According to optB88-vdW, trigonal ScZrN in P3m1, no. 156 has a resistivity times mean free path, ρλ (in the basal plane) of 18.04 10⁻¹⁶ Ω m² and a resistivity times mean free path, ρλ (along c) of 25.59 10⁻¹⁶ Ω m².
According to DFT (r2SCAN), rhombohedral Ca2AuB in R3m, no. 160 has a resistivity times mean free path, ρλ (in the basal plane) of 15.52 10⁻¹⁶ Ω m².
At the DFT (PBEsol) level, trigonal RhAuSn2 in P-3m1, no. 164 shows a resistivity times mean free path, ρλ (in the basal plane) of 8.283 10⁻¹⁶ Ω m², a resistivity times mean free path, ρλ (along c) of 18.51 10⁻¹⁶ Ω m², a Poisson's ratio (Hill average) of 0.358, a longitudinal speed of sound in a polycrystal of 3.980 km/s, a transverse speed of sound in a polycrystal of 1.869 km/s and an elastic Debye temperature of 229.6 K.
At the r²SCAN+rVV10 level, rhombohedral LaNiZnGe in R3m, no. 160 shows a resistivity times mean free path, ρλ (in the basal plane) of 12.92 10⁻¹⁶ Ω m² and a resistivity times mean free path, ρλ (along c) of 18.49 10⁻¹⁶ Ω m².
At the DFT (PBEsol) level, In2NAs in P-4m2 (-2.4% biaxial strain in the (001) plane) shows a resistivity times mean free path, ρλ (in the basal plane) of 33.19 10⁻¹⁶ Ω m², a resistivity times mean free path, ρλ (along c) of 93.75 10⁻¹⁶ Ω m², an energy relative to the unstrained cell of 7.363 meV/atom and a mean in-plane stress, positive in tension of -2.300 GPa.
At the DFT (r2SCAN) level, tetragonal AlHfZn in I4mm, no. 107 (at the lattice parameters of MgHfZn) shows a resistivity times mean free path, ρλ (in the basal plane) of 11.42 10⁻¹⁶ Ω m² and a resistivity times mean free path, ρλ (along c) of 14.19 10⁻¹⁶ Ω m².
At the r²SCAN+rVV10 level, V2In in I4/mmm (+3% uniaxial strain along [001]) shows a resistivity times mean free path, ρλ (in the basal plane) of 8.931 10⁻¹⁶ Ω m², a resistivity times mean free path, ρλ (along c) of 56.70 10⁻¹⁶ Ω m², an energy relative to the unstrained cell of 7.146 meV/atom and a uniaxial stress, positive in tension of 4.760 GPa.
According to DFT (PBEsol), rhombohedral Ti2In2N in R-3m, no. 166 has a resistivity times mean free path, ρλ (in the basal plane) of 13.46 10⁻¹⁶ Ω m², a resistivity times mean free path, ρλ (along c) of 36.27 10⁻¹⁶ Ω m², a Poisson's ratio (Hill average) of 0.286, a longitudinal speed of sound in a polycrystal of 5.199 km/s, a transverse speed of sound in a polycrystal of 2.848 km/s and an elastic Debye temperature of 374.1 K.
According to DFT (PBEsol), rhombohedral BaSrPdSi in R3m, no. 160 has a resistivity times mean free path, ρλ (in the basal plane) of 25.76 10⁻¹⁶ Ω m², a resistivity times mean free path, ρλ (along c) of 103.3 10⁻¹⁶ Ω m² and a Poisson's ratio (Hill average) of 0.326.
At the WC level, Pt in Fm-3m (+3% uniaxial strain along [001]) shows a resistivity times mean free path, ρλ (in the basal plane) of 3.514 10⁻¹⁶ Ω m², a resistivity times mean free path, ρλ (along c) of 3.640 10⁻¹⁶ Ω m², an energy relative to the unstrained cell of 5.820 meV/atom and a uniaxial stress, positive in tension of 4.080 GPa.
At the DFT (r2SCAN) level, La2GaTe in P4/mmm shows a resistivity times mean free path, ρλ (in the basal plane) of 23.55 10⁻¹⁶ Ω m² and a resistivity times mean free path, ρλ (along c) of 18.04 10⁻¹⁶ Ω m².
At the DFT (PBEsol) level, tetragonal AgCu5 in P4/mmm, no. 123 shows a resistivity times mean free path, ρλ (in the basal plane) of 7.322 10⁻¹⁶ Ω m², a resistivity times mean free path, ρλ (along c) of 7.638 10⁻¹⁶ Ω m², a Poisson's ratio (Hill average) of 0.357, a longitudinal speed of sound in a polycrystal of 4.810 km/s, a transverse speed of sound in a polycrystal of 2.270 km/s and an elastic Debye temperature of 329.9 K.